Calculated properties

formula  system  theory  remark  result
gas-phase dissociative ionization e⁻ + GeMe3(SiCl3) → GeMe3 + SiCl3⁺ + 2 e⁻  -  ωB97M-V//ωB97X-D3(BJ)  not checked against measurements  thermochemical threshold energy at 0 K 11.13 eV
4H-silicon carbide  complex formed by a native C interstitial and B substituting for C, 4H polytype, charge 0, spin 1/2, on the quasi-cubic site of C, about Cs symmetry, nucleus: Si with 4 C at 1.91 to 1.94 Å, 2.49 Å from the atom with the most spin  PBEsol on HSE06 geometries  this charge is never the stable one; the isotropic part lacks core polarization  isotropic ²⁹Si hyperfine coupling a -2.41 MHz; axial ²⁹Si hyperfine coupling b (A∥ = a + 2b) -3.26 MHz